Calculated properties

compound  space group  method  result
C$_{10}$H$_{10}$OS  P-1  r2SCAN+rVV10 shifted to the HSE06 gap  long-wavelength refractive index 1.79; optical permittivity ε$_{opt}$ 3.19; n(589 nm) 1.83; optical birefringence (λ → ∞) 0.278; birefringence at 589 nm 0.311; Abbe number 25
P$_3$Sc$_2$Zr  Pnma  r²SCAN  density of states at the Fermi energy 0.23 per eV per atom
Ga$_4$La$_2$NiSn$_2$  I4/mmm  r²SCAN  plasma frequency ω$_p$ 3.83 eV; root-mean-square Fermi velocity 4.94 ×10⁵ m/s; ρ$_{0λ}$ product 18.1 ×10⁻¹⁶ Ω m²; lowest free-carrier plasma energy 3.72 eV; maximum plasma frequency 3.88 eV; ρλ product along the best axis 17.9 ×10⁻¹⁶ Ω m²
Be$_2$Cl$_8$CsMn  P-1  HSE  calculated bandgap 1.14 eV
ordered Ba$_{0.8}$Ca$_{0.2}$Zn  P4/mmm  r²SCAN  plasma frequency ω$_p$ 3.98 eV; root-mean-square Fermi velocity 5.16 ×10⁵ m/s; ρ$_{0λ}$ product 17.2 ×10⁻¹⁶ Ω m²; lowest free-carrier plasma energy 3.08 eV; maximum plasma frequency 4.36 eV; ρλ product along the best axis 13.9 ×10⁻¹⁶ Ω m²
C$_{17}$H$_{15}$BrO  P-1  r2SCAN+rVV10  E$_{hull}$ 170 meV atom⁻¹; crystal binding energy relative to isolated atoms 5.08 eV per atom; crystal density 1.59 g/cm^3
FeKSe$_2$  C2/c  r2SCAN+rVV10 shifted to the HSE06 gap  refractive index along the b axis at 589 nm 2.72; n(589 nm) at 49° from the a axis 2.86; refractive index at 589 nm at 25° to the c axis 3.17
BMg$_2$O$_5$Rh  Pbam  r²SCAN  B$_0$ 176 GPa